{"compound": "wurtz-stannite copper zinc silicon sulfide", "system": "temperature: 300, bands: hse06, doping: 19", "method": "Boltzmann transport at a constant relaxation time (r2SCAN's bands fitted to HSE06's, with spin-orbit coupling)", "CRTA Seebeck coefficient α at n_h = 10¹⁹ cm⁻³ and T = 300 K [uV/K]": 314, "conductivity mass of holes (p = 10¹⁹ cm⁻³, T = 300 K) [m_0]": 0.97, "hole Fermi-surface complexity factor (carrier density 10¹⁹ cm⁻³, T = 300 K)": 1.3, "power factor S²σ at optimal hole doping at 300 K for a relaxation time of 10 fs [μW/(cm K²)]": 5.3, "maximum p-type power factor along the best axis at 300 K (τ = 10 fs) [μW/(cm K²)]": 9.5, "p-type PF_best/PF_worst at 300 K and the optimal doping for the best axis": 4.2}